DFT results

Within PBE+D3, AuSbS2 (space group C2/m, monoclinic) (external pressure of 1.5 GPa) is found to have a total DOS at the Fermi energy of 0.228 states/eV per atom and a ⟨vF⟩ of 8.459 10⁵ m/s. Within PET-OMat-S (machine-learned potential), HfZrNb2Si4 (hafnium zirconium niobium silicide) (space group Pmmm, orthorhombic) (external pressure of 3 GPa) is found to have an atomic volume of 17 Å3/atom. Within PBEsol, YGaN2 (yttrium gallium nitride) (space group P3m1, trigonal) (remark: without LO-TO splitting) is found to have a highest Γ-point phonon frequency of 698 cm-1. Ta2Mo2Ge3Si5 (space group Amm2) was studied in PBEsol, where its density of states N(E) averaged over approximately EF ± 0.4 eV equals 0.286 states/eV per atom.